Calculated properties

formula; space group; system; functional; remark; result
In2O3 in the amorphous state; -; "In atom (bonded to 5 O; to 6 O without the defect; 2.50 Å from the defect) at interstitial H (charge -1; as H on metal; nearest metals In at 1.8 Å, In at 2.3 Å, In at 2.5 Å, In at 2.5 Å and In at 3.2 Å)"; r²SCAN; "not checked against measurements; a learned potential made the glass; usually not the lowest form at this charge; without the cell's charged background, about 0.2 eV higher per unit of positive charge; with the core hole its sign may differ"; "In 1s binding energy shift in the initial-state approximation, relative to the In mean in the pristine film -0.06 eV; initial-state indium 1s core-electron binding energy minus that of the same atom without the defect 0.09 eV"
4H-carborundum; P63mc; Cr-for-Si substitution, 4H polytype, charge +1, spin 1/2, on the hexagonal site of Si, about C1 symmetry, nucleus: Cr with 4 C at 1.89 to 1.90 Å, part of the defect and with the most spin; PBEsol on HSE06 geometries; "transition-metal guests' couplings missed their lab check; the orbital term is left out, and may be large"; "isotropic component of the chromium-53 hyperfine tensor 17.4 MHz; ⁵³Cr dipolar hyperfine coupling A_dip (A∥ = A_iso + 2A_dip) 15.0 MHz"